DFT results

Calculations on a neutral N$_\text{i}$ center in hafnium niobium nitride Hf$_4$NbN$_4$ [No. 87] (36-site supercell) with vdW-DF3-opt1 yield a density of electronic states g(E) within roughly 0.4 eV on either side of the Fermi level of 0.320 states/eV per atom.
With HISS, we obtain for the (010) surface of Hf2NiGeSi [C2/m] (7.7 Å film) a workfunction of 4.4 eV.
Calculations on TiPd4Al3 [R-3m] with EAM (force field) yield a min. optical phonon freq. at Γ (imag. as negative) of 62.69 cm⁻¹.
With HSE06, we obtain for In substituting for Zn in YRu2Zn2C [P4/mmm] (25% In) a density of electronic states g(E) within roughly 0.4 eV on either side of the Fermi level of 0.287 states/eV per atom.
With HISS, we obtain for the (10-10) facet of scandium zinc telluride Sc$_6$ZnTe$_2$ [No. 189] (film 6.7 angstroms in thickness) (remark: doubtful: it includes the strain energy of another functional's geometry) a specific surface energy of 0.9 J m⁻².
With mTASK, we obtain for a F$_\text{O}$ center (site 8 of 9) in lanthanum yttrium oxide La$_4$Y$_2$O$_9$ [No. 1] (1/18 substitution) a M$_{tot}$ per cell of 1 μ_B and a maximum atom-resolved spin moment of 0.170 μ_B.
With r²SCAN, we obtain for the (010) surface of InNbO4 [P2/c] (17.4 Å film) an electron affinity of 3.5 eV.
With r²SCAN, we obtain for InAlSb2 [P-4m2] a heat of formation of -0.2 eV/atom.
With r²SCAN, we obtain for the (100) facet of tantalum arsenide Ta$_3$As [No. 82] (film 12.9 angstroms in thickness) an average nearest-neighbor distance of 2.601 Å, a slab thickness d between the centres of the outermost atoms of 11.82 Å and a separation of the closest pair of atoms of 2.557 Å.
Calculations on Cd$_2$ZnS$_2$Te (100) [No. 44] (film 8.3 angstroms in thickness) with r2SCAN-L yield an ionization energy of 5.6 eV.
Calculations on the (110) surface of Sc4Rh3Cu [P4/mmm] (11.2 Å film) with BEEF-vdW yield a density of electronic states g(E) within roughly 0.2 eV on either side of the Fermi level of 0.731 states/eV per atom.
Calculations on intermetallic TiVMoPt (110) [No. 216] (film 6.5 angstroms in thickness) with r²SCAN yield a specific surface energy of 2.5 J m⁻².
Calculations on PdTl$_2$Br$_2$Cl$_4$ (100) [No. 139] (film 6.9 angstroms in thickness) with r²SCAN yield an electron affinity of 6.1 eV.
With PBEsol, we obtain for the magnesium cadmium selenide MgCdSe$_2$ [No. 122] a V/N of 27 Å3/atom.
Calculations on a neutral Sc-on-Pd antisite (site 3 of 3) in Ba2ScPd4Sn3 [P-4m2] (30-atom cell, from the pure elements) with r2SCAN+SOC (remark: doubtful: it includes the strain energy of another functional's geometry) yield a formation energy E$_f$ of 2.1 eV.
With HISS, we obtain for WMoS2Te2 [P21/m] a density of electronic states g(E) within roughly 0.4 eV on either side of the Fermi level of 0.175 states/eV per atom.